Computed values

[PBEsol] KHSe [P21/m, No. 11], at the lattice parameters of RbHSe: mean distance between the potassium site and the 10 closest atoms = 3.418 Å